Calculated properties

diffusion of Cl atoms along the Σ5 (310) symmetric tilt grain boundary ([001] tilt axis) in bcc W
functional: RPBE
remark: the same calculation in r2SCAN missed its lab check
migration barrier of the Cl interstitial or interstitialcy (along [001]): 0.92 eV
migration barrier of the Cl interstitial or interstitialcy (along [1-30]): 0.92 eV

Cl diffusion along the Σ5 twist grain boundary on the (001) plane of fcc Rh
functional: DFT-PBEsol
remark: the same calculation in r2SCAN missed its lab check; may depend on the cell's width
migration barrier of the Cl interstitial or interstitialcy (along [310]): 1.43 eV
migration barrier of the Cl interstitial or interstitialcy (along [-130]): 1.43 eV

Cl diffusion along the coincidence interface of W(001) with TiN(001), 8:9 surface unit cells, twist angle 45°, in-plane strain in TiN of -0.2% and -0.2%
functional: DFT-r2SCAN
remark: this method missed its lab check; an idealized interface; may depend on the cell's width
migration barrier of the Cl interstitial or interstitialcy (along [-100]): 2.80 eV